Q: What does DD-PBE0 on HSE06 geometries give for substitutional Fe on the In site in bixbyite In2O3 in Ia-3 (charge 0, spin 5/2, on the In site with 6 O at a mean 2.19 Å, about C2 symmetry, nucleus: In with 6 O at 2.13 to 2.24 Å, 3.82 Å from the atom with the most spin, mean of 2 alike)?
A: The ¹¹⁵In nuclear quadrupole coupling constant is 145 MHz and the Voronoi spin population of the atom is 0.002 electrons.

Q: What does r2SCAN give for a Ga atom (bonded to 4 O; to 5 O without the defect; 3.12 Å from the defect) at an O vacancy (charge +2; the missing O was bonded to 1 In, 1 Ga and 1 Zn; nearest metals Zn at 2.1 Å, In at 2.5 Å, Ga at 3.0 Å, Ga at 3.1 Å and Ga at 3.5 Å) in amorphous InGaZnO4 quenched at 270 K/ps (remark: such values missed their lab check; a learned potential made the glass; the sign means little, as η is near 1)?
A: The ⁷¹Ga quadrupolar coupling constant C_Q is -19.6 MHz and the EFG tensor asymmetry is 0.93.

Q: What does r2SCAN give for the antiphase boundary on (0 0 1) with displacement vector 1/2[1 -1 0] in L12 Al3Li (remark: not checked against measurements)?
A: The antiphase domain boundary energy is 0.101 J m-2.

Task: estimate the r2SCAN+rVV10 result for the reaction Si-N + HCl → Si-Cl + H-N of one molecule with one Si-N bond in a-SiOCN (11 at.% H, Si40O40N18C10H14 supercell) (at one 1.75 Å Si–N bond selected for a low-energy product, attacked Si coordinated by 2 O and 2 N, leaving N by 3 Si at 125° and 126° to that bond) (remark: barely checked against measurements; the glass is a bond-switching model; probably about 0.2 eV too low, to judge by coupled cluster on molecules; the highest of 2 saddles).
Answer: ΔE‡ (relative to the separated gas molecule and glass) 0.38 eV and ΔE‡ relative to the molecule's lowest minimum beside the bond 0.90 eV